[DFT-PBEsol] W4Si3C (Fmm2): calculated band gap = 0.00 eV
[DD-r²SCANH] LiNbO3-type MgTiO3, uniaxially strained by -1% along [11-20]: calculated band gap = 5.83 eV; vs experiment: unstrained MgTiO3 (R-3): band gap 3.7 eV (298 K)
[BLYP] Sn4S7Te (R3m): calculated band gap = 0.41 eV
[HSEsol+SOC] Ir2Ag5 (C2/m): calculated band gap = 0.00 eV
[DFT-HSE06] Pb2TiSnO6 (P4mm): calculated band gap = 2.92 eV
[DFT (LDA)] ScHfIrPd (F-43m): calculated band gap = 0.00 eV
[DFT-HSE06] Sc6N3S2O (C2/m): calculated band gap = 0.00 eV
[DFT-r2SCAN] MnReRh4Al6 (I4/mmm): calculated band gap = 0.00 eV